We ran BEEF-vdW on CNVZr (P4/nmm) (constrained to the VTiCN lattice) and found that its calculated electronic band gap is 0.00 eV. We ran DFT-r2SCAN on HgO<sub>3</sub>Sr<sub>2</sub> (I4/mmm) (remark: doubtful: two programs disagree under PBEsol) and found that its calculated electronic band gap is 0.59 eV. We ran r2SCAN+D3(BJ) on InS<sub>3</sub>Sb (Cmc2<sub>1</sub>) (remark: without LO-TO splitting) and found that its highest Γ-point phonon frequency is 319 cm^-1. When ordered Sn<sub>2.5</sub>Ge<sub>0.5</sub>Si<sub>2</sub>C (Cm) (under biaxial strain of +2% in the (001) plane, other dimensions fixed) is calculated with DFT-PBEsol (remark: without LO-TO splitting), the highest Γ-point phonon frequency is 755 cm^-1.